tetragonal AmBa$_{2}$O$_{6}$Zr [P4/mmm, no. 123] | r2SCAN meta-GGA | maximum local spin magnetic moment μ$_{spin}$ within a sphere: 4.48 μ_B
monoclinic In$_{4}$La$_{5}$ [C2/m, no. 12] | r2SCAN meta-GGA | avg. Bader vol. (La): 29.0 Å^3 | avg. Bader vol. (In): 39.4 Å^3
orthorhombic Rh$_{4}$Si$_{4}$Y$_{3}$ [Immm, no. 71] | r2SCAN meta-GGA | perceptual lightness L*: 77 | a*: 4 | CIELAB yellow-blue coordinate b*: 10 | CIE 1976 a,b chroma: 11
monoclinic CsF$_{4}$KTl$_{2}$ [P2/m, no. 10] | r2SCAN meta-GGA | electron effective mass m*: 0.63 m₀
orthorhombic B$_{4}$LaRh$_{6}$Y [Pmmm, no. 47] | r2SCAN meta-GGA | enthalpy of formation: -0.75 eV per atom
tetragonal Pt$_{5}$Rh$_{4}$Ru [P4/mmm, no. 123] | r2SCAN meta-GGA | Ru 4d orbital occupancy per atom: 7.2 | occupied Ru 4d band center relative to the Fermi level: -3.06 eV | Rh 4d orbital occupancy per atom: 8.2 | occupied Rh 4d band center relative to the Fermi level: -2.77 eV | Pt 5d orbital occupancy per atom: 8.8 | occupied Pt 5d band center relative to the Fermi level: -3.96 eV
MgAl(HPO4)(PO4)·2H2O [P21] | r2SCAN meta-GGA | E_above_hull: 8 meV/atom | cohesive energy: 4.87 eV per atom | density: 2.46 g/cm^3
Ti6IrAs2 [P-62m] | r2SCAN meta-GGA | partial DOS of Ti 3d states at E$_{F}$ per eV and Ti atom: 0.86 | partial DOS of Ir 5d states at E$_{F}$ per eV and Ir atom: 0.25 | partial DOS of As 4s states at E$_{F}$ per eV and As atom: 0.005 | partial DOS of As 4p states at E$_{F}$ per eV and As atom: 0.043